ordered WS1.5Se0.5 (Pmn2_1, no. 31), nanosheet, 3 layers thick
functional: LDA
remark: doubtful
ionization energy: 5.67 eV